Computed values

crystal  space group  functional  result
orthorhombic Cs-Zn-Sn compound Cs$_{2}$ZnSn  Cmcm  r2SCAN  volume 44 A^3/atom
rhombohedral F2 Fr1 I1  R$\bar{3}$m  r2SCAN shifted to the HSE06 gap  n$_{o}$(589 nm) 1.54; index of refraction for c-polarized light (589 nm) 1.75
Y6Pt2Te3Se  C2/m  HSE06  theoretical band gap with SOC 0.00 eV
Zr2Ir2SbAs  Pm  r2SCAN  nearest-neighbour bond length d(Zr–Ir) 2.63 Å; nearest-neighbour bond length d(Ir–As) 2.64 Å; nearest-neighbour bond length d(Ir–Sb) 2.70 Å